{"compound": "Zr3Ga3Al", "system": "(100) slab, around 10 Å in thickness, indices relative to the ordered structure's axes, outermost Al exchanged for Ge", "method": "PBEsol", "workfunction [eV]": 3.72}